Calculated properties

Compound; Space group; Method; r2SCAN band gap with spin-orbit coupling [eV]
BaAu2Te2; Pnma; r2SCAN + spin-orbit coupling; 0.38
CsUTaS6; P312; r2SCAN + spin-orbit coupling; 1.01
C12H8N2O4S2; C2/c; r2SCAN + spin-orbit coupling; 2.38
Mg3SnBr8; R-3m; r2SCAN + spin-orbit coupling; 3.01
Tl6O2Se; P31m; r2SCAN + spin-orbit coupling; 0.70
Na2CaTiO4; I-42m; r2SCAN + spin-orbit coupling; 4.35
ZnInGaTe2S2; C2; r2SCAN + spin-orbit coupling; 1.28
NH4AlBP2O8(OH); P21/c; r2SCAN + spin-orbit coupling; 6.10
calcium bismuthide; R-3c; r2SCAN + spin-orbit coupling; 0.99
LiCaInN2; P21/c; r2SCAN + spin-orbit coupling; 1.44
MgCdTeSe; I212121; r2SCAN + spin-orbit coupling; 1.63
C16H13Br4N; P-1; r2SCAN + spin-orbit coupling; 2.74
La2Ag2O2TeS; P4mm; r2SCAN + spin-orbit coupling; 1.37
gamma-sodium tetraborate; -; r2SCAN + spin-orbit coupling; 5.60
BaAu2GeSeS3; P1; r2SCAN + spin-orbit coupling; 0.97
Rb2Tl3NpS6; C2/m; r2SCAN + spin-orbit coupling; 0.54
C16H16ClNO3; P21; r2SCAN + spin-orbit coupling; 2.63
Tl2PbTe2; R-3m; r2SCAN + spin-orbit coupling; 0.17
LiSnAsF6; P3; r2SCAN + spin-orbit coupling; 4.37
CuSc5Se8; F-43m; r2SCAN + spin-orbit coupling; 1.07
Rb3AuI2; Immm; r2SCAN + spin-orbit coupling; 3.69
Y(SeO3)Br; Pnma; r2SCAN + spin-orbit coupling; 4.56
ScInGeBr6; P312; r2SCAN + spin-orbit coupling; 2.24
KNaSO4; P-3m1; r2SCAN + spin-orbit coupling; 6.12
Tl2Pb(SeO4)2; R-3m; r2SCAN + spin-orbit coupling; 3.73
C19H19FeN; P21; r2SCAN + spin-orbit coupling; 2.87
Ca2Zn7F18; P-1; r2SCAN + spin-orbit coupling; 4.89
BiScV2O8; P-3m1; r2SCAN + spin-orbit coupling; 2.53
Mg2Hg2SF6; Fd-3m; r2SCAN + spin-orbit coupling; 3.10
CsTlGeBr2Cl2; I4mm; r2SCAN + spin-orbit coupling; 1.67
Ba3Ca(CN2)N2; Pnma; r2SCAN + spin-orbit coupling; 1.59
CsMoF7; Pa-3; r2SCAN + spin-orbit coupling; 3.90